At the DFT-r2SCAN level, LaSnSbO6 (space group P-31m) shows a length of lattice vector a of 5.343 Å, a c-axis length of 10.55 Å, a mass per unit volume of 6.051 g/cm³, an average nearest-neighbor distance ⟨dNN⟩ of 2.066 Å and an average bond length from La to its 3 closest atoms of 2.320 Å.
According to DFT-r2SCAN, CaZn2 (space group P63/mmc) has a length of lattice vector a of 5.549 Å and a c-axis length of 8.768 Å.
According to DFT-r2SCAN, a gold substitutional on platinum in Zr2PtSi2 (space group P4/mbm) (substitution level 1/6) has a length of lattice vector a of 6.432 Å, a c-axis length of 4.084 Å, an average nearest-neighbor distance at the 4-coordinate dopant site of 2.580 Å and a ΔV_atom/V_atom of 0.487 %.
At the DFT-r2SCAN level, HfSnS2Te2 (space group Cm) shows a length of lattice vector a of 14.00 Å, a lattice parameter b of 7.466 Å and a c-axis length of 7.940 Å.
According to DFT-r2SCAN, a lithium substitutional on bismuth in rhombohedral BiFeO3 (substitution level 1/8) has a length of lattice vector a of 5.521 Å, a c-axis length of 13.82 Å, an average nearest-neighbor distance at the 6-coordinate dopant site of 2.345 Å and a ΔV_atom/V_atom of -2.367 %.
According to DFT-r2SCAN, CoNi3 (space group P-6m2) has a length of lattice vector a of 2.460 Å and a c-axis length of 8.072 Å.
At the DFT-r2SCAN level, Mn substituting for Pt in PtTe (space group P63/mmc) (1 in 16) shows a length of lattice vector a of 4.252 Å, a c-axis length of 5.620 Å, an average nearest-neighbor distance at the 8-coordinate dopant site of 2.854 Å and a ΔV_atom/V_atom of 0.602 %.
According to DFT-r2SCAN, WMo3Ge5Si3 (space group P4mm) has a length of lattice vector a of 3.276 Å and a c-axis length of 16.12 Å.
According to DFT-r2SCAN, a gold substitutional on indium in Ni3Sn-type Ti3In (substitution level 1/6) has a length of lattice vector a of 5.858 Å, a c-axis length of 4.784 Å, an average nearest-neighbor distance at the 12-coordinate dopant site of 2.913 Å and a ΔV_atom/V_atom of -1.154 %.
According to DFT-r2SCAN, In4Al3AsSb6 (space group P1) has a length of lattice vector a of 4.463 Å, a lattice parameter b of 9.978 Å and a c-axis length of 10.95 Å.
At the DFT-PBEsol level, Sr2Ag (space group C2/m) shows a length of lattice vector a of 14.01 Å, a lattice parameter b of 4.292 Å, a c-axis length of 9.356 Å, a mass per unit volume of 4.168 g/cm³, an average nearest-neighbor distance ⟨dNN⟩ of 3.134 Å and a lattice parameter β (conventional cell) of 126.7 °.
At the DFT-PBEsol level, BaSrMg2Bi4 (space group I4mm) shows a length of lattice vector a of 4.630 Å, a c-axis length of 23.83 Å, a mass per unit volume of 7.210 g/cm³, an average nearest-neighbor distance ⟨dNN⟩ of 3.188 Å and a smallest interatomic separation of 2.963 Å.
According to DFT-r2SCAN, an arsenic substitutional on gold in fluorite-type AuIn2 (substitution level 1/8) has a length of lattice vector a of 6.619 Å, an average nearest-neighbor distance at the 8-coordinate dopant site of 2.965 Å and a ΔV_atom/V_atom of 2.106 %.
At the DFT-r2SCAN level, an indium substitutional on tin (site 1 of 4) in NiAg11Sn4 (space group Pmm2) (substitution level 1/8) shows a length of lattice vector a of 4.728 Å, a lattice parameter b of 5.908 Å, a c-axis length of 10.46 Å, an average nearest-neighbor distance at the 12-coordinate dopant site of 2.975 Å and a ΔV_atom/V_atom of -0.137 %.
At the DFT-r2SCAN level, an indium substitutional on gallium (site 2 of 3) in Ga7AlAs8 (space group Fmm2) (substitution level 1/14) shows a length of lattice vector a of 8.063 Å, a lattice parameter b of 16.10 Å, a c-axis length of 11.38 Å, an average nearest-neighbor distance at the 4-coordinate dopant site of 2.597 Å and a ΔV_atom/V_atom of 1.452 %.
According to DFT-PBEsol, Zr2Co3Ni3 (space group Pmmm) has a length of lattice vector a of 3.669 Å, a lattice parameter b of 3.733 Å, a c-axis length of 7.301 Å, a mass per unit volume of 8.889 g/cm³, an average nearest-neighbor distance ⟨dNN⟩ of 2.584 Å and an average bond length from Co to its 12 closest atoms of 2.605 Å.
According to DFT-r2SCAN, a tantalum substitutional on vanadium in L12 VRh3 (substitution level 1/8) has a length of lattice vector a of 3.786 Å, an average nearest-neighbor distance at the 12-coordinate dopant site of 2.710 Å and a ΔV_atom/V_atom of 0.973 %.
In experiments on Ti2Pd (I4/mmm), a = 3.096, c = 10.104 Å (C11b). At the DFT-r2SCAN level, MoSi2-type Ti2Pd shows a length of lattice vector a of 3.101 Å and a c-axis length of 9.940 Å.
According to DFT-r2SCAN, an iridium substitutional on tungsten in HfWSi (space group Pnma) (substitution level 1/8) has a length of lattice vector a of 6.887 Å, a lattice parameter b of 3.532 Å, a c-axis length of 8.088 Å, an average nearest-neighbor distance at the 6-coordinate dopant site of 2.649 Å and a ΔV_atom/V_atom of -0.253 %.
At the DFT-r2SCAN level, Au substituting for Ge in Fe13Ge3 (space group Pm-3m) (1 in 6) shows a length of lattice vector a of 5.804 Å, an average nearest-neighbor distance at the 8-coordinate dopant site of 2.581 Å and a ΔV_atom/V_atom of 1.972 %.
According to DFT-r2SCAN, Cd substituting for Ir in IrO2 (space group Pa-3) (6.25% Cd) has a length of lattice vector a of 4.906 Å, an average nearest-neighbor distance at the 6-coordinate dopant site of 2.174 Å and a ΔV_atom/V_atom of 1.538 %.
At the DFT-PBEsol level, AgZnPO4 (space group I-4) shows a length of lattice vector a of 5.108 Å, a c-axis length of 7.526 Å, a mass per unit volume of 4.536 g/cm³, an average nearest-neighbor distance ⟨dNN⟩ of 1.722 Å and an average distance between each O atom and its closest neighbour of 1.553 Å.
At the DFT-r2SCAN level, a gallium substitutional on cadmium (site 1 of 3) in Cd3HgSe4 (space group Pm) (substitution level 1/12) shows a length of lattice vector a of 7.021 Å, a lattice parameter b of 4.374 Å, a c-axis length of 7.536 Å, an average nearest-neighbor distance at the 4-coordinate dopant site of 2.481 Å and a ΔV_atom/V_atom of -0.379 %.
According to DFT-r2SCAN, RhPtGe (space group F-43m) has a length of lattice vector a of 5.753 Å, a mass per unit volume of 12.93 g/cm³, an average nearest-neighbor distance ⟨dNN⟩ of 2.491 Å and a smallest interatomic separation of 2.491 Å.